Computed values

We ran r2SCAN on Li4Ca3Si2N6 (No. 12) and found that its bulk modulus B is 107 GPa.